Computed values

- interstitial F in amorphous In-Ga-Zn oxide (In:Ga:Zn = 1:3:2), charge -1, as a fluoride ion, with F bonded to In at 2.12 Å, Zn at 2.35 Å, In at 2.39 Å: r2SCAN (remark: a learned potential made the glass) highest harmonic wavenumber of the defect's atoms, with the host held 388 cm-1, Bader charge of that F -0.80 e
- substitutional F on the O site in amorphous In-Ga-O (In:Ga = 1:1), charge -1, as a fluoride ion, with two electrons trapped near it, with F bonded to Ga at 1.94 Å, In at 2.23 Å: r2SCAN (remark: a learned potential made the glass; in a larger cell the conduction band may take its electrons) highest harmonic wavenumber of the defect's atoms, with the host held 389 cm-1, Bader charge of that F -0.81 e
- interstitial F in amorphous Ga-Zn oxide (Ga:Zn = 5:1), charge -1, as a fluoride ion, with F bonded to Ga at 1.98 Å, Ga at 2.06 Å: r2SCAN (remark: a learned potential made the glass) highest harmonic wavenumber of the defect's atoms, with the host held 382 cm-1, Bader charge of that F -0.80 e
- substitutional F on the O site in amorphous Ga-Zn-O (Ga:Zn = 2:1), charge: +1, species: fluoride, F neighbors: Ga 1.94 Å, Ga 2.20 Å: r2SCAN (remark: a learned potential made the glass) highest harmonic wavenumber of the defect's atoms, with the host held 383 cm-1, Bader charge of that F -0.81 e
- F interstitial in amorphous In-Ga-Zn-O (In:Ga:Zn = 3:2:1), charge -1, as a fluoride ion, with F bonded to In at 2.11 Å, Zn at 2.23 Å, In at 2.28 Å, Zn at 2.37 Å: r2SCAN (remark: a learned potential made the glass) highest harmonic wavenumber of the defect's atoms, with the host held 435 cm-1, Bader charge of that F -0.79 e
- O interstitial in an amorphous In-Ga mixed oxide (In:Ga = 1:2 by moles of metal), charge -2, as an oxide ion, with O bonded to Ga at 1.92 Å, In at 2.04 Å, In at 2.07 Å: r2SCAN (remark: a learned potential made the glass) highest harmonic wavenumber of the defect's atoms, with the host held 645 cm-1, Bader charge of that O -1.30 e
- O interstitial in amorphous In-Ga-Zn-O (In:Ga:Zn = 5:1:6), charge -2, as an oxide ion, with O bonded to Ga at 2.13 Å, Zn at 2.15 Å, In at 2.15 Å, In at 2.17 Å: r2SCAN (remark: a learned potential made the glass) highest harmonic wavenumber of the defect's atoms, with the host held 480 cm-1, Bader charge of that O -1.32 e
- O-site Cl dopant in amorphous InGaZnO (In/Ga/Zn = 1/1/2), charge -1, as a chloride ion, with two electrons trapped near it, with Cl bonded to Zn at 2.52 Å, In at 2.59 Å, Zn at 2.65 Å, Zn at 2.82 Å: r2SCAN (remark: a learned potential made the glass; in a larger cell the conduction band may take its electrons) highest harmonic wavenumber of the defect's atoms, with the host held 257 cm-1, Bader charge of that Cl -0.68 e
- interstitial F in amorphous Ga-Zn oxide (Ga:Zn = 1:5), charge -1, as a fluoride ion, with F bonded to Zn at 1.95 Å, Zn at 2.02 Å, Zn at 2.21 Å: r2SCAN (remark: a learned potential made the glass) highest harmonic wavenumber of the defect's atoms, with the host held 418 cm-1, Bader charge of that F -0.80 e
- substitutional N on the O site in amorphous In-Zn-O (In:Zn = 1:1), charge -1, as a nitride ion, with N bonded to Zn at 1.91 Å, Zn at 1.91 Å, Zn at 2.01 Å, In at 2.05 Å: r2SCAN (remark: a learned potential made the glass; in a larger cell the conduction band may take its electrons) highest harmonic wavenumber of the defect's atoms, with the host held 671 cm-1, Bader charge of that N -1.48 e
- F interstitial in an amorphous In-Ga mixed oxide (In:Ga = 2:1 by moles of metal), charge state -1, fluoride ion, F–In bond lengths 2.13, 2.25 and 2.45 Å: r2SCAN (remark: a learned potential made the glass) highest harmonic wavenumber of the defect's atoms, with the host held 411 cm-1, Bader charge of that F -0.81 e
- O-site F dopant in amorphous InGaZnO (In/Ga/Zn = 3/1/1), q = +1, μ3-fluoride, Zn–F = 2.05 Å, In–F = 2.39 and 2.50 Å: r2SCAN (remark: a learned potential made the glass) highest harmonic wavenumber of the defect's atoms, with the host held 339 cm-1, Bader charge of that F -0.81 e
- fluorine substituting for oxygen in amorphous InGaZnO₄, charge -1, as a fluoride ion, with two electrons trapped near it, with F bonded to Zn at 2.06 Å, In at 2.29 Å, In at 2.59 Å: r2SCAN (remark: a learned potential made the glass; the ion has left its site, so it's more like an interstitial near a neutral vacancy) highest harmonic wavenumber of the defect's atoms, with the host held 339 cm-1, Bader charge of that F -0.83 e
- O interstitial in amorphous In-Ga-Zn-O (In:Ga:Zn = 4:2:3), charge -2, as an oxide ion, with O bonded to Zn at 1.95 Å, Ga at 1.99 Å, In at 2.11 Å, In at 2.57 Å: r2SCAN (remark: a learned potential made the glass) highest harmonic wavenumber of the defect's atoms, with the host held 601 cm-1, Bader charge of that O -1.31 e
- O interstitial in amorphous In-Ga-Zn-O (In:Ga:Zn = 1:4:1), charge -2, as an oxide ion, with O bonded to Ga at 1.81 Å, Zn at 1.87 Å, In at 2.11 Å: r2SCAN (remark: a learned potential made the glass) highest harmonic wavenumber of the defect's atoms, with the host held 759 cm-1, Bader charge of that O -1.30 e
- F on O's site in amorphous In2O3, charge +1, as a fluoride ion, with F bonded to In at 2.19 Å, In at 2.27 Å, In at 2.46 Å: r2SCAN (remark: a learned potential made the glass) highest harmonic wavenumber of the defect's atoms, with the host held 327 cm-1, Bader charge of that F -0.81 e
- Cl interstitial in an amorphous Ga-Zn mixed oxide (Ga:Zn = 1:2 by moles of metal), charge -1, as a chloride ion, with Cl bonded to Zn at 2.34 Å, Zn at 2.39 Å, Zn at 2.55 Å: r2SCAN (remark: a learned potential made the glass) highest harmonic wavenumber of the defect's atoms, with the host held 254 cm-1, Bader charge of that Cl -0.65 e
- one added water molecule (whole or as two hydroxyls) in amorphous In-Ga-Zn oxide (In:Ga:Zn = 5:1:3), charge 0, as two hydroxyls, with O bonded to Zn at 2.06 Å, In at 2.23 Å, In at 2.24 Å, and O bonded to Zn at 2.08 Å, In at 2.15 Å, In at 2.51 Å: r2SCAN (remark: a learned potential made the glass) highest harmonic wavenumber of the defect's atoms, with the host held 3740 cm-1, mean Bader charge of that O -1.27 e
- one added water molecule (whole or as two hydroxyls) in amorphous In-Ga-Zn oxide (In:Ga:Zn = 3:1:2), charge 0, as two hydroxyls, with O bonded to Zn at 2.06 Å, In at 2.14 Å, and O bonded to Ga at 1.96 Å, In at 2.34 Å: r2SCAN (remark: a learned potential made the glass) highest harmonic wavenumber of the defect's atoms, with the host held 3627 cm-1, mean Bader charge of that O -1.28 e
- a-Ga₂O₃:F_i, charge: -1, species: fluoride, F neighbors: Ga 1.95 Å, Ga 2.00 Å: r2SCAN (remark: a learned potential made the glass) highest harmonic wavenumber of the defect's atoms, with the host held 410 cm-1, Bader charge of that F -0.79 e
- O interstitial in amorphous In-Ga-Zn-O (In:Ga:Zn = 2:1:3), charge -2, as an oxide ion, with O bonded to In at 2.07 Å, In at 2.08 Å, In at 2.21 Å: r2SCAN (remark: a learned potential made the glass) highest harmonic wavenumber of the defect's atoms, with the host held 627 cm-1, Bader charge of that O -1.29 e
- O-site N dopant in amorphous InGaZnO (In/Ga/Zn = 2/1/1), charge -1, as a nitride ion, with N bonded to Zn at 1.90 Å, Zn at 1.92 Å, In at 2.11 Å, In at 2.14 Å: r2SCAN (remark: a learned potential made the glass) highest harmonic wavenumber of the defect's atoms, with the host held 660 cm-1, Bader charge of that N -1.49 e
- incorporated water (one molecule, as H2O or two hydroxyls) in amorphous In-Ga-Zn-O with [In]:[Ga]:[Zn] = 1:2:1, charge 0, as two hydroxyls, with O bonded to Zn at 2.02 Å, Ga at 2.05 Å, Ga at 2.05 Å, and O bonded to Zn at 2.03 Å, In at 2.12 Å: r2SCAN (remark: a learned potential made the glass) highest harmonic wavenumber of the defect's atoms, with the host held 3724 cm-1, mean Bader charge of that O -1.27 e
- O-site F dopant in amorphous InGaZnO (In/Ga/Zn = 2/1/2), charge -1, as a fluoride ion, with two electrons trapped near it, with F bonded to Ga at 1.94 Å, Zn at 2.17 Å, Ga at 2.20 Å: r2SCAN (remark: a learned potential made the glass; in a larger cell the conduction band may take its electrons) highest harmonic wavenumber of the defect's atoms, with the host held 377 cm-1, Bader charge of that F -0.82 e
- O interstitial in amorphous In-Ga-Zn-O (In:Ga:Zn = 10:1:1), charge -2, as an oxide ion, with O bonded to In at 2.06 Å, In at 2.22 Å, In at 2.33 Å: r2SCAN (remark: a learned potential made the glass) highest harmonic wavenumber of the defect's atoms, with the host held 542 cm-1, Bader charge of that O -1.30 e
- O-site Cl dopant in amorphous InGaZnO (In/Ga/Zn = 2/3/1), charge -1, as a chloride ion, with two electrons trapped near it, with Cl bonded to Zn at 2.33 Å, In at 2.54 Å, In at 2.70 Å, In at 2.91 Å: r2SCAN (remark: a learned potential made the glass; the ion has left its site, so it's more like an interstitial near a neutral vacancy) highest harmonic wavenumber of the defect's atoms, with the host held 263 cm-1, Bader charge of that Cl -0.66 e
- F interstitial in an amorphous In-Zn mixed oxide (In:Zn = 2:1 by moles of metal), charge -1, as a fluoride ion, with F bonded to Zn at 2.04 Å, In at 2.25 Å, Zn at 2.26 Å: r2SCAN (remark: a learned potential made the glass) highest harmonic wavenumber of the defect's atoms, with the host held 333 cm-1, Bader charge of that F -0.80 e
- one added water molecule (whole or as two hydroxyls) in amorphous Ga-Zn oxide (Ga:Zn = 1:1), charge 0, as two hydroxyls, with O bonded to Zn at 2.10 Å, Zn at 2.16 Å, Ga at 2.16 Å, and O bonded to Ga at 1.88 Å, Zn at 2.17 Å, Zn at 2.44 Å: r2SCAN (remark: a learned potential made the glass) highest harmonic wavenumber of the defect's atoms, with the host held 3568 cm-1, mean Bader charge of that O -1.29 e
- interstitial F in amorphous In-Zn oxide (In:Zn = 1:3), charge -1, as a fluoride ion, with F bonded to Zn at 2.00 Å, In at 2.36 Å, In at 2.47 Å: r2SCAN (remark: a learned potential made the glass) highest harmonic wavenumber of the defect's atoms, with the host held 355 cm-1, Bader charge of that F -0.82 e
- interstitial Cl in amorphous In-Ga-Zn oxide (In:Ga:Zn = 2:2:1), charge -1, as a chloride ion, with Cl bonded to In at 2.42 Å, In at 2.58 Å, Zn at 2.62 Å, In at 2.64 Å: r2SCAN (remark: a learned potential made the glass) highest harmonic wavenumber of the defect's atoms, with the host held 351 cm-1, Bader charge of that Cl -0.64 e
- F on O's site in amorphous In-Zn oxide (In:Zn = 5:1), charge -1, as a fluoride ion, with two electrons trapped near it, with F bonded to In at 2.19 Å, In at 2.20 Å: r2SCAN (remark: a learned potential made the glass; in a larger cell the conduction band may take its electrons) highest harmonic wavenumber of the defect's atoms, with the host held 361 cm-1, Bader charge of that F -0.82 e
- O-site F dopant in amorphous InGaZnO (In/Ga/Zn = 4/1/1), charge -1, as a fluoride ion, with two electrons trapped near it, with F bonded to Ga at 2.04 Å, In at 2.26 Å, In at 2.38 Å: r2SCAN (remark: a learned potential made the glass; in a larger cell the conduction band may take its electrons) highest harmonic wavenumber of the defect's atoms, with the host held 352 cm-1, Bader charge of that F -0.81 e